- Ag2Pt3 [I4/mmm], (110) surface, 3.9 Å film: GGA-PBEsol surface energy σ 1.9 J m⁻²
- Mn2Ti3Hf [P4/mmm], (101) surface, 5.7 Å film: GGA-PBEsol (remark: doubtful) surface energy σ 2.3 J m⁻²
- ZnSc2 [Pnma], (100) surface, 12.3 Å film: PET-OMAD-S (machine-learned potential) surface energy σ 1.4 J m⁻²
- Rb2MgHF3 [Immm], (100) surface, 4.0 Å film: HSE surface energy σ 0.3 J m⁻²